When a sheet of PtSn3S8 (space group R-3m) (2-layer slab) is calculated with HSE06+D3, the electron affinity (EA) is 4.82 eV. When NiRhAgCu3 (space group I4/mmm) is calculated with HSE06, the calculated E_gap is 0.00 eV. We ran vdW-DF on In2Ca(11-20) surface (space group P6_3/mmc) (4.9-Å-thick slab) and found that its WF is 3.12 eV. When ordered Cd0.75Hg0.25Se (space group Pmn2_1) is calculated with PET-MAD-S 1.6 (machine-learned potential), the formation energy per atom is -0.64 eV per atom. We ran PBEsol on ordered Ga0.2Al0.8N(100) surface (space group I-4) (10.4-Å-thick slab) and found that its electron affinity (EA) is 5.09 eV. We ran PBEsol on Sc3AgZn8 (space group P3m1) and found that its calculated E_gap is 0.00 eV. We ran r2SCAN on Be substituting for Co in C15 TiCo2 (space group Fd-3m) (1 in 16) and found that its ΔE_sub is -0.61 eV. When Hf8B5C3 (space group I4/mmm) is calculated with HSE06, the N(E) within ~0.4 eV of EF is 0.332 states/eV per atom. We ran r²SCAN+D3(BJ) on a sheet of Ti2SiAsTe2 (space group P-4m2) (1-layer slab) and found that its cleaving energy is 0.51 J/m2. We ran r²SCAN+SOC on a neutral Ta-on-Ir antisite in TaIrSi (space group Pnma) (24-atom cell) and found that its N(E) within ~0.4 eV of EF is 0.378 states/eV per atom. When La2SbSe(11-20) surface (space group R-3m) (8.9-Å-thick slab) is calculated with HSE06 (remark: doubtful: it includes the strain energy of another functional's geometry), the surface energy σ is 0.93 J/m2. When Co2NbScSb2(010) surface (space group Pmn2_1) (8.4-Å-thick slab) is calculated with HSE06, the calculated Eg (direct) is 0.536 eV. We ran HSE06 on AlAuS2(110) surface (space group P2/c) (15.7-Å-thick slab) and found that its electron affinity (EA) is 4.99 eV. We ran r2SCAN on Ca2SiO4(010) surface (space group C2/c) (11.0-Å-thick slab) and found that its calculated E_gap is 4.26 eV. When the (110) surface of MgPd2Sb (space group Fm-3m) (6.8 Å film) is calculated with r2SCAN, the surface energy σ is 0.82 J/m2. When HgCdSSe (space group Cm) is calculated with r2SCAN, the V/N is 27.5 Å3/atom. We ran r2SCAN on a P substitutional on N (P_N) in NiLaN (space group P4_2/mmc) (1 in every 8 substituted) and found that its lattice constant a is 3.760 Å, its c-axis lattice parameter is 7.327 Å, its average bond length at the dopant site (2 nearest neighbors) is 2.030 Å and its relative change in mean atomic volume is 5.006 %. We ran LAK on a Bi substitutional on Ge (Bi_Ge) (site 1 of 2) in YGe2NbO8 (space group I-4m2) (1 in every 6 substituted) (remark: doubtful: the moment doesn't fit the electron count, so bands are partly filled on this k-mesh) and found that its total magnetic moment per cell is 0.778 μB and its largest on-site spin moment is 0.133 μB. We ran r2SCAN on a Cu substitutional on Si (Cu_Si) in xifengite (Fe5Si3) (1 in every 12 substituted) and found that its ΔE_sub is 1.26 eV. When ordered Zr0.5Ti0.5Sb (space group P2_1) is calculated with r2SCAN, the minimum atomic pair distance r_min is 2.836 Å. We ran HSE06+D3(BJ) on a neutral F self-interstitial (F_i) in BiSF (space group Pnma) (24 atoms per supercell) and found that its calculated energy gap between occupied and unoccupied states is 1.402 eV, its total magnetic moment per cell is 1 μB and its largest on-site spin moment is 0.433 μB. When Rh2IrS8 (space group P-1) is calculated with PBEsol+DMFT, the maximum long-time d-shell magnetic moment in the paramagnetic phase is 0.187 μB, the largest instantaneous d-shell moment m_inst is 1.215 μB and the mass enhancement m*/m is 1.169. When a Pt substitutional on Cu (Pt_Cu) in Ga4Cu4Ca3 (space group I-43m) (1 in every 16 substituted) is calculated with PBEsol, the N(E) within ~0.4 eV of EF is 0.459 states/eV per atom. We ran PBEsol on TiSc4O4Se4(100) surface (space group C2/m) (13.1-Å-thick slab) and found that its surface energy σ is 0.85 J/m2. When the (10-10) surface of Y2FeCo3 (space group P63/mmc) (8.8 Å film) is calculated with PBEsol+DMFT, the maximum long-time d-shell magnetic moment in the paramagnetic phase is 1.681 μB, the largest instantaneous d-shell moment m_inst is 2.299 μB and the mass enhancement m*/m is 2.412. We ran HSE12 on Zn4IrY5(110) surface (space group P4/mmm) (7.4-Å-thick slab) and found that its WF is 3.59 eV. When a La substitutional on Ca (La_Ca) in Cu4YCa2Ge4 (space group C2/m) (1 in every 6 substituted) is calculated with r2SCAN, the N(E) within ~0.4 eV of EF is 0.372 states/eV per atom. When a neutral Cu-on-Ru antisite in RuCu3Al4 (space group P4/mmm) (32-atom cell) is calculated with HSE06, the N(E) within ~0.4 eV of EF is 0.229 states/eV per atom. When AlCuW(0001) surface (space group P3_112) (4.2-Å-thick slab) is calculated with EAM (force field), the surface energy σ is 1.63 J/m2. We ran HSE06 on a (110) film of CuAg3 (parent-cubic {100} orientation, thickness of about 8 Å, with replacement of the outermost silver by cadmium) (remark: doubtful) and found that its N(E) within ~0.2 eV of EF is 0.221 states/eV per atom. When rhombohedral AlBiO3 (space group R3c) is calculated with WC, the calculated maximum bandgap in the neighbourhood of the Fermi energy is 2.976 eV and the calculated energy gap between occupied and unoccupied states is 2.976 eV. We ran PBEsol on V4C2PS (space group P-6m2) and found that its V/N is 10.8 Å3/atom.